DFT results

| Compound | Case | Method | Remark | Minimum C-Y distance between adsorbate C and surface Y [angstrom] | Minimum H-Y distance between adsorbate H and surface Y [angstrom] | Minimum Pt-O distance between adsorbate Pt and surface O [angstrom] | Maximum adsorption-induced Pt–C bond length change [angstrom] | Largest Δd(C-C) on adsorption [angstrom] | Maximum adsorption-induced C–H bond length change [angstrom] |
|---|---|---|---|---|---|---|---|---|---|
| Pt(MeCp)Me3 adsorbed on bare bixbyite Y2O3(111) | coverage 0.52 per nm², intact | r²SCAN+rVV10 | partly dissociated, with a bond stretched by over 18% | 2.76 | 2.51 | 2.10 | 2.485 | -0.023 | 0.017 |